Computed values

α-cristobalite SiO$_2$(101) surface with 4.9 single silanol groups per nm², band of the Si-O stretch of OH bonded to Si (mixed with the bend of OH bonded to Si; motion of the slab's own bonds; the lower in wavenumber of 2 such; 2 modes per cell) at the reacting site after the step La-O-H* + HfCl4 → La-O-HfCl3* + HCl (earlier: LaCp3 binds at O-H and loses Cp as CpH, then H2O replaces the grafted group's Cp with OH, releasing CpH (twice)), 1.6 nm² cell
functional: rev-vdW-DF2
remark: such values missed their lab check in r2SCAN+rVV10; the product may have lower forms
intensity-weighted average harmonic wavenumber: 883 cm-1